HSE06+D3 predicts that monoclinic Sr6TeSe2I6 in C2/m, No. 12 has a crystallographic density Dx of 4.280 g/cm^3, a mean nearest-neighbor separation of 3.216 Å, a lattice parameter along the a axis of 8.037 Å, a unit cell dimension b of 13.91 Å, a cell length c of 11.24 Å and an angle β between the conventional lattice vectors a and c of 103.8 deg.
rVV10 predicts that Nb substituting for W (site 3 of 3) in TaW3S4Se4 in Pm (1 in 6) has an electronic density of states near the Fermi level (within about 0.4 eV) of 0.457 states/eV per atom.
PET-MAD-S 1.6 (machine-learned potential) gives ZrTiGe2Te2 in P4mm a single-crystal elastic constant C44 of 64.11 GPa, a ν_VRH of 0.234, an aggregate compressional wave velocity VP of 4.388 km s⁻¹, an aggregate shear-wave velocity VS of 2.584 km s⁻¹ and a θD from elastic constants of 308.6 K.
LDA gives Cr2TaNbF12 in I4/mmm a largest atomic spin magnetic moment of 3.125 μ_B.